DFT results

Sb2AsSe2 [C2/m] by rev-vdW-DF2 -> energy of formation -0.2 eV per atom
BiPd$_5$ [Cmme] by PBEsol -> energy of formation -0.2 eV per atom
Cd$_5$PbS$_4$Se$_2$ [P3m1] by TPSS (remark: doubtful: it includes the strain energy of another functional's geometry) -> energy of formation -0.6 eV per atom
ordered K$_{0.5}$Rb$_{2.5}$CuBr$_2$ [C2/m] by r2SCAN -> energy of formation -1.2 eV per atom
BiCo$_2$GaNb$_2$ [I$\bar{4}$2d] by vdW-DF2 -> energy of formation -0.1 eV per atom
SrCaLa2CoTe2O12 [R3] by HSE06 -> energy of formation -2.3 eV per atom
Pb2HgTe3 [Immm] by SCAN (remark: doubtful: it includes the strain energy of another functional's geometry) -> energy of formation -0.2 eV per atom
Fe$_3$Ni$_2$Pt [Pmma] by HSE06 (remark: doubtful: it includes the strain energy of another functional's geometry) -> energy of formation -0.3 eV per atom
BaP$_2$Pd [Cmcm] by r²SCAN+SOC (remark: doubtful: it includes the strain energy of another functional's geometry) -> energy of formation -0.9 eV per atom
AuF$_5$Pb [P$\bar{1}$] by SevenNet-0 (machine-learned potential) (remark: doubtful: it relaxed to a cell whose proportions differ from the given one's by over 8%) -> energy of formation -1.6 eV per atom
CdS$_3$Sn$_2$ [Cmmm], chemically ordered, Cmmm by MACE-MPA-0 (machine-learned potential) -> energy of formation -0.4 eV per atom
AlIrLiNb [P$\bar{4}$2m] by HSE06 (remark: doubtful: it includes the strain energy of another functional's geometry) -> energy of formation -0.7 eV per atom
Mg2Nb3O8 [C2/m] by WC (remark: doubtful: it includes the strain energy of another functional's geometry) -> energy of formation -2.6 eV per atom
C$_5$GeSi$_5$Sn [Pmm2] by r2SCAN -> energy of formation 0.1 eV per atom
GaSTeTl [P3m1] by r²SCAN+D3(BJ) -> energy of formation -0.3 eV per atom
NiO$_6$PbPt$_2$ [Cmmm] by PBEsol -> energy of formation -0.8 eV per atom
FePt$_9$V$_2$ [P4/mmm] by BLYP (remark: doubtful: it includes the strain energy of another functional's geometry) -> energy of formation -0.3 eV per atom
AlGa$_2$HfZn$_3$ [C2/c] by r²SCAN+SOC (remark: doubtful: it includes the strain energy of another functional's geometry) -> energy of formation -0.2 eV per atom
C$_7$H$_5$ClO$_2$ [P2$_1$] by r²SCAN+rVV10 -> energy of formation -0.3 eV per atom
Pd$_4$Si$_5$V [P3m1] by PBEsol -> energy of formation -0.3 eV per atom
VAg2 [Cmcm] by BEEF-vdW (remark: doubtful: it includes the strain energy of another functional's geometry) -> energy of formation 0.4 eV per atom
HfZrNi4 [F-43m] by r2SCAN -> energy of formation -0.4 eV per atom
In$_2$MgO$_4$ [Cmce] by r2SCAN -> energy of formation -2.0 eV per atom
BiCa$_2$Pb$_2$SbSe [I4mm] by HSE06 -> energy of formation -0.6 eV per atom